DFT results

When Ge1 Ir1 P1 (#31) is calculated with HSE06, the theoretical minimum direct band gap is 1.07 eV, the theoretical electronic band gap Eg with SOC included is 0.45 eV and the theoretical lowest direct bandgap including spin-orbit interaction is 1.04 eV.
We ran r²SCAN on Ba2 N1 O3 U1 (#71) and found that its theoretical minimum direct band gap is 1.40 eV and its theoretical electronic band gap Eg with SOC included is 1.13 eV.
When C34H26 (P-1) is calculated with HSE06, the theoretical minimum direct band gap is 2.57 eV and the theoretical electronic band gap Eg with SOC included is 2.41 eV.
We ran HSE06 on B1 Nd1 O5 Si1 (#144) (remark: 4f levels left out) and found that its theoretical minimum direct band gap is 7.25 eV.
When La1 S6 Tm3 (#11) is calculated with HSE06 (remark: 4f levels left out), the theoretical minimum direct band gap is 1.80 eV.
When Ni1 O5 Ti2 (#15) is calculated with GW (G₀W₀@r2SCAN), the theoretical minimum direct band gap is 3.27 eV, the theoretical electronic band gap Eg with SOC included is 3.08 eV, the quasiparticle weight at the valence band maximum is 0.68 and the quasiparticle residue at the bottom of the conduction band is 0.71.
We ran HSE06 on F2 Na1 (#71) and found that its theoretical minimum direct band gap is 4.01 eV.
We ran HSE06 on KTl2OsCl8 (P2/m) and found that its theoretical minimum direct band gap is 0.80 eV.